Simulation summary

Compound; Symmetry; System; observed; Method; Remark; Result
orthorhombic ordered GeAs₀.₅P₀.₅; Aem2; 2/2 SL; -; SOGGA; -; enthalpy of formation -0.01 eV per atom
Ta3Ag; P4/mmm; -; -; LDA; -; D(E) averaged from about 0.4 eV below to about 0.4 eV above EF 0.844 states/eV per atom
cubic MoCo₄Pt; F-43m; -; -; PBEsol; -; volume 11.6 A^3/atom
ErHCl; -; 2D sheet, bilayer, 0° twist, Cl atop H; -; rVV10; -; magnetic moment 0.88 μ_B/atom
monoclinic ordered ScMnSi₀.₇₅Ge₀.₂₅; Pm; -; -; r²SCAN; -; "length of lattice vector a 6.739 Å; b lattice parameter 3.864 Å; lattice constant c 7.819 Å; calculated density 4.539 g/cm3; mean NN distance 2.614 Å; β (conventional cell) 90.18 °"
NaCl-type SrO; -; -; bulk modulus = 87.3 GPa (298 K, adiabatic); rigid-ion Morse (force field); -; bulk modulus 76 GPa
hexagonal LaI₃; P6₃/m; -; LaI3 (Cmcm): formation enthalpy = -657.3 kJ/mol (298 K); HSE06; doubtful: it includes the strain energy of another functional's geometry; enthalpy of formation -1.82 eV per atom
Ir2PtNi; I-4m2; -; -; PBEsol; -; "D(E) averaged from about 0.4 eV below to about 0.4 eV above EF 1.143 states/eV per atom; GH 155.4 GPa; Young's modulus E in the Hill approximation 402.2 GPa; C11 472.3 GPa; C12 264.1 GPa; C13 239.7 GPa"
hexagonal ordered HfNbCSe₀.₅S₀.₅; P-6m2; 1/1 SL; -; PBEsol+DMFT; -; "maximum dynamically screened moment of a d shell in the paramagnetic state 0.112 μ_B; largest instantaneous d-shell magnetic moment 1.687 μ_B; mass enhancement m*/m 1.065"
orthorhombic Pt₁₀CdIn; Cmmm; 1/1 SL; -; MS-PBEl; doubtful: it includes the strain energy of another functional's geometry; enthalpy of formation -0.17 eV per atom
cubic GdIr₃C; Pm-3m; -; -; PET-OMat-S (machine-learned potential); -; "νH 0.353; longitudinal sound velocity vl (polycrystalline) 4.473 km/s; polycrystalline transverse sound velocity 2.131 km/s; Debye temperature ΘD from the average sound velocity 289.2 K"
cubic BaBiN₃; Pm-3m; -; -; r2SCAN+SOC; -; D(E) averaged from about 0.4 eV below to about 0.4 eV above EF 0.999 states/eV per atom